Simulation summary

G₀W₀@r2SCAN run on SnGa2ZnAs4 (I-42m), start: r²SCAN, carriers: electrons finished: G₀W₀ conduction-band effective mass in the light-mass direction = 0.05 m_e, G0W0 electron effective mass along the heaviest direction = 0.06 m_e, assured electron DOS mass m_de from one-shot GW = 0.05 m_e, n-type Fermi surface complexity factor N_v*K* from G0W0 = 0.9, assured Fermi surface complexity factor for electrons from G0W0 = 0.9
G₀W₀@r2SCAN run on Bi2TiO5 (Cmc21), start: r²SCAN, carriers: electrons finished: G₀W₀ conduction-band effective mass in the light-mass direction = 0.36 m_e, G0W0 electron effective mass along the heaviest direction = 0.44 m_e, assured electron DOS mass m_de from one-shot GW = 0.37 m_e, n-type Fermi surface complexity factor N_v*K* from G0W0 = 0.9, assured Fermi surface complexity factor for electrons from G0W0 = 0.9
G₀W₀@r2SCAN run on BeLiP (P63mc), start: r²SCAN, carriers: both finished: G₀W₀ conduction-band effective mass in the light-mass direction = 0.29 m_e, G0W0 electron effective mass along the heaviest direction = 4.25 m_e, assured electron DOS mass m_de from one-shot GW = 2.37 m_e, n-type Fermi surface complexity factor N_v*K* from G0W0 = 13.4, assured Fermi surface complexity factor for electrons from G0W0 = 13.4, single-shot GW effective mass of holes in the lightest direction = 0.14 m_e
G₀W₀@r2SCAN run on cubic perovskite ZrBaO3, start: r²SCAN, carriers: electrons finished: G₀W₀ conduction-band effective mass in the light-mass direction = 0.57 m_e, G0W0 electron effective mass along the heaviest direction = 0.57 m_e, assured electron DOS mass m_de from one-shot GW = 0.99 m_e, n-type Fermi surface complexity factor N_v*K* from G0W0 = 2.3, assured Fermi surface complexity factor for electrons from G0W0 = 2.3
G₀W₀@r2SCAN run on GaSiS (R-3m), start: r²SCAN, carriers: electrons finished: G₀W₀ conduction-band effective mass in the light-mass direction = 0.20 m_e, G0W0 electron effective mass along the heaviest direction = 0.28 m_e, assured electron DOS mass m_de from one-shot GW = 0.21 m_e, n-type Fermi surface complexity factor N_v*K* from G0W0 = 1, assured Fermi surface complexity factor for electrons from G0W0 = 1
G₀W₀@r2SCAN run on Hg2GeTe4 (I-42m), start: r²SCAN, carriers: electrons finished: G₀W₀ conduction-band effective mass in the light-mass direction = 0.10 m_e, G0W0 electron effective mass along the heaviest direction = 0.26 m_e, assured electron DOS mass m_de from one-shot GW = 0.13 m_e, n-type Fermi surface complexity factor N_v*K* from G0W0 = 1, assured Fermi surface complexity factor for electrons from G0W0 = 1
G₀W₀@r2SCAN run on tetragonal inverse spinel SnMg2O4, start: r²SCAN, carriers: electrons finished: G₀W₀ conduction-band effective mass in the light-mass direction = 0.34 m_e, G0W0 electron effective mass along the heaviest direction = 0.34 m_e, assured electron DOS mass m_de from one-shot GW = 0.33 m_e, n-type Fermi surface complexity factor N_v*K* from G0W0 = 1, assured Fermi surface complexity factor for electrons from G0W0 = 1
G₀W₀@r2SCAN run on Sc2TlPS2 (P-3m1), start: r²SCAN, carriers: electrons finished: G₀W₀ conduction-band effective mass in the light-mass direction = 0.34 m_e, G0W0 electron effective mass along the heaviest direction = 0.51 m_e, assured electron DOS mass m_de from one-shot GW = 0.82 m_e, n-type Fermi surface complexity factor N_v*K* from G0W0 = 3.1, assured Fermi surface complexity factor for electrons from G0W0 = 3.1